Ti2TaRe5N12 (Amm2)
functional: r2SCAN meta-GGA
net moment: 0.00 μB per atom